## TiSi (titanium monosilicide) (#62), (100) cleavage, FeB-type structure, axes b < c < a, cut between atomic planes 0.96 Å apart, with Ti outermost on both sides
r2SCAN meta-GGA results
remark: r2SCAN probably overstates the clean faces' magnetism
max. atomic magnetic moment (rigid opening displacement δ = 1.9 Å): 0.61 μB
max. atomic magnetic moment (rigid opening displacement δ = 2.6 Å): 0.77 μB
max. atomic magnetic moment (rigid opening displacement δ = 3.6 Å): 0.84 μB
max. atomic magnetic moment (rigid cleavage, fully separated): 0.82 μB

## reaction TaBr5* + H* → TaBr4* + HBr* on Si-terminated TaSi2(10-12) precovered with 13.8 H per nm², 1.53 nm² cell
rev-vdW-DF2 results
remark: this method missed its lab check on clean surfaces' barriers; it may split as it lands; the surface itself rearranges; the barrier may be too high, as the path starts above the reactants' lowest state; the layer rearranges into a higher form than its reference, and a lower one may exist
activation energy relative to the separately adsorbed reactants: 1.46 eV

## first intermediate in the aqueous cleavage of the Ge-Si bond of GeH(OH)2-SiH3 (a cluster model of SiGe) by water (helped by NH3), 3 further explicit waters, etchant at 1 mol/L, associative path; at this point: adduct
B3LYP-D4/C-PCM results
length of the Ge–Si bond to the leaving group: 2.397 Å

## the reaction SiBrCl* → SiCl* + Br* on Si-terminated Mo5Si3(110)
r2SCAN+rVV10//rev-vdW-DF2 results
remark: the same calculation in rev-vdW-DF2 missed its lab check
activation energy (Ea) relative to the adsorbed reactant state: 0.64 eV

## reaction of HF with InCl2(H2O)–NHIn(OH)2(H2O) (model compound for InN) that cleaves the In–N linkage in aqueous solution, 3 further explicit waters, etchant at 1 mol/L, a path on which the metal first binds the new group
B3LYP-D4/C-PCM results
remark: this method missed its lab check; the metal has fewer neighbors than in many solids, so may react far more easily than its film; the metal may hold too few waters; ωB97M-V's barriers on metals are below measured ones; forms with a further bridge, which can be much lower, were left out
G(top) − G(bottom) at 25 °C for the two points that set the ωB97M-V barrier: 69.1 kJ/mol

## zinc-blende gallium monoarsenide, Sb_Ga, in its lowest form at each charge
r2SCAN meta-GGA results
elastic dipole P at charge 0, with Pij = P δij (positive for expansion of the host): 9.9 eV

## the reaction SiI2OH* → SiI2* + OH* on Mo/Si-terminated tetragonal MoSi2(110)
r2SCAN+rVV10//rev-vdW-DF2 results
remark: the same calculation in rev-vdW-DF2 missed its lab check
activation energy (Ea) relative to the adsorbed reactant state: 1.06 eV

## diamond (Fd-3m) with As_C defects at a concentration of 1.4×10²¹ cm⁻³ (site fraction 0.781%), periodic array of neutral dopants, at the undoped r2SCAN lattice, no spin-orbit coupling
TASK on r2SCAN geometries results
remark: the same calculation in HSE06 missed its lab check
calculated band gap change of the undoped host at the same electron concentration in a jellium background: -0.009 eV
electron effective mass from the plasma frequency (undoped host in jellium, same n): 0.385 m_e
unscreened plasma frequency of the undoped host with the same number of electrons in a jellium background: 2.23 eV

## amorphous Ta2O5 with 4.7 OH groups/nm², C atom (bonded to 3 H and C) of intact adsorbed EtSH, coverage 0.79 per nm²
r2SCAN ΔSCF on r2SCAN+rVV10 geometries results
remark: not checked against measurements; one small patch, and a learned potential made the glass; the surface is metastable, as it has a lower form
C 1s BE shift referenced to C with 3 H and one C as bonded neighbours in ethanethiol vapour: -1.27 eV
initial-state part of the C 1s shift (relative to C bonded to 3 H and C in gaseous EtSH): 0.03 eV
final-state (screening) part of the C 1s shift (relative to C bonded to 3 H and C in gaseous EtSH): -1.30 eV

## MgO (Fm-3m), Pb on Mg's site, charge +1, spin 1/2, about Oh symmetry
DD-PBE0 on HSE06 geometries results
total magnesium spin population: 0.02 electrons
total oxygen spin population: 0.68 electrons
total lead spin population: 0.30 electrons

## α-cristobalite SiO2 (101) with silanol number αOH = 4.9 nm⁻² (single silanols), C atom (in C6H16O4V; bonded to 3 H and C; one of 4 alike) of the adsorbed product of the step O-VO(OiPr)2* + H2O → O-V(OH)2(OiPr)2* (earlier: VO(OiPr)3 binds at O-H and loses OiPr as iPrOH), coverage 0.61 per nm²
PBEsol ΔSCF on r2SCAN+rVV10 geometries results
remark: its lab check passed, but had no case like this; the product may have lower forms
binding energy Eb of the carbon 1s level with respect to the vacuum level of the surface without adsorbates (calibrated to one measured line): 290.10 eV

## decomposition of AlH(CH3)2* to Al(CH3)2* + H* over aluminum-terminated Al3Ti(110) with preadsorbed chlorine (10.0 atoms/nm²), 1.4 nm² cell
optB88-vdW//rev-vdW-DF2 results
remark: the same calculation in rev-vdW-DF2 missed its lab check on clean surfaces' barriers; the layer has a lower arrangement that the search missed; the barrier may be far too high, as the path may not begin at the reactant's lowest pose; the saddle has no imaginary mode on a rigid slab; the surface itself rearranges; may include a further rebuilding of the surface; it binds differently on the clean surface
difference in gas-referenced transition-state energy between the covered and clean surfaces (covered − clean): -0.16 eV